DFT results

amorphous indium-zinc oxide (1:3 In:Zn), Zn atom (bonded to 5 O at 1.97 to 2.29 Å), quenched sample no. 7, free of defects / r2SCAN with semicore states (remark: such values missed their lab check; a learned potential made the glass) / nuclear quadrupole coupling constant C_Q of ⁶⁷Zn -21.4 MHz
amorphous In-Ga-Zn oxide (In:Ga:Zn = 1:2:1), Ga atom (bonded to 4 O; 3.26 Å from the defect) at an O vacancy (charge 0; the missing O was bonded to 1 In, 1 Ga and 1 Zn; nearest metals Ga at 1.6 Å, Zn at 1.8 Å, In at 2.5 Å, Zn at 3.2 Å and Ga at 3.3 Å) / r²SCAN (remark: not checked against measurements; a learned potential made the glass; with the core hole its sign may differ) / Ga 1s binding energy shift without final-state effects, relative to the Ga average in the defect-free film 0.37 eV / Ga 1s binding energy shift without final-state effects, relative to the same atom in the absence of the defect -0.03 eV
a-In–Ga–Zn–O with cation ratio In:Ga:Zn = 1:4:1, O atom (of a hydroxyl; neighbours Ga at 1.89 Å (which has 5 O), Ga at 1.90 Å (4 O); H at 1.002 Å; 1.0 Å from the defect) at interstitial H (charge -1; as a hydroxyl; nearest metals Ga at 2.3 Å, Ga at 2.4 Å, Ga at 2.6 Å, Ga at 2.7 Å and Ga at 2.8 Å) / LAK on r2SCAN geometries (remark: such values missed their lab check; a learned potential made the glass; metals trap two of the electrons, and in HSE06 such forms are almost never as stable as charge +1; includes a lasting rearrangement of the glass) / NQCC C_Q for ¹⁷O 5.66 MHz / asymmetry parameter of the nuclear quadrupole interaction 0.58
zirconium diboride in P6/mmm, vacancy-assisted palladium migration, substitutional on the Zr site, paired with V_Zr / r²SCAN (remark: not checked against measurements; may not be converged with the cell's size) / solute–vacancy binding energy (positive = attractive) 0.16 eV
the reaction N2H4* → NH2NH* + H* on Rh(211) precovered with 1.7 (Cp) per nm², 1.78 nm² cell / r2SCAN+rVV10//rev-vdW-DF2 (remark: the same calculation in rev-vdW-DF2 missed its lab check on clean surfaces' barriers; the search may have missed a lower arrangement of the layer; the slab's lower magnetic state isn't used) / E$_{TS}$ − E$_{IS}$, with the adsorbed reactant as initial state 0.67 eV / reverse activation energy relative to the separately adsorbed products 1.20 eV
TiB2 in P6/mmm, AlB2-type structure, in tension along [2-1-10], other stresses relaxed / r²SCAN (remark: this method missed its lab check; in r2SCAN an instability sets in before the peak) / theoretical tensile strength, taken at the first true-stress peak 75.0 GPa / ideal strength to Young's modulus ratio 0.115
am-In$_{2}$O$_{3}$, O atom (bonded to 3 In at 2.09 to 2.15 Å), quenched sample no. 5, free of defects / LAK on r2SCAN geometries (remark: such values missed their lab check; a learned potential made the glass) / NQCC C_Q for ¹⁷O 4.21 MHz
4H-silicon carbide in P6$_{3}$mc, $\mathrm{F_{i}}$-$\mathrm{Mg_{Si}}$ associate, 4H polytype, charge state +1, C1 symmetry, close to Cs / r²SCAN (remark: the ground state's spin is unsure) / F-C bond distance at the defect site 1.461 angstrom / Mg-F bond distance at the defect site 1.774 angstrom / net integrated spin magnetization 2 μ_B
reaction Mo(CH2CHCH2)Cp(CO)2* + H* → Mo(CH2CHCH2)(CO)2* + CpH* on Mo(110) precovered with 11.4 H per nm², 1.75 nm² of surface per periodic cell / optB88-vdW//rev-vdW-DF2 (remark: the same calculation in rev-vdW-DF2 missed its lab check on clean surfaces' barriers; the barrier may be too high, as the path starts above the reactants' lowest state; only an estimate, as no saddle converged; the clean surface's cell may differ in width; the clean surface's value is doubtful; it binds differently on the clean surface) / change in transition-state energy from the clean surface, with both energies relative to the gas 1.78 eV
self-trapped holes (a peroxide at charge +2) in amorphous Ga-Zn oxide (Ga:Zn = 1:2), Fermi level at E$_{C}$, referenced to the pristine film / r²SCAN (remark: a learned potential made the glass; not checked against measurements, and a related check on crystals missed) / std. dev. across sites of the q = +2 formation energy at the top of the valence band 0.47 eV
hydroxylated anatase TiO$_{2}$(001) slab with 4.7 terminally bound OH per nm² of surface, C atom (in C5H9N2, which has no bond to the surface; bonded to 3 H and N; one of 2 alike) of reacted 1,3-dimethylimidazol-2-ylidene (turned into C5H9N2 (with H from the slab, with no bond to the surface)), at a coverage of 0.78/nm² / PBEsol ΔSCF on r2SCAN+rVV10 geometries (remark: not checked against measurements; the real surface's full reconstruction is left out; other products may be lower) / core-level C 1s binding-energy shift (relative to C bonded to 3 H and N in gaseous IMe) 0.62 eV
vanadium nitride in P$\bar{6}$m2, Mo solute, Δμ$_{i}$ ≤ 0 and vacancy E$_{f}$ ≥ 0 as the only bounds on the rich limits, no limits from other compounds / optB86b-vdW on r2SCAN geometries (remark: the same calculation in r2SCAN missed its lab check) / equilibrium activation energy Q for diffusion via V vacancies in the V-rich limit, measured from its lowest-energy site 7.30 eV / activation energy for V-vacancy-mediated diffusion at equilibrium under N-rich conditions, referenced to the most stable site 4.56 eV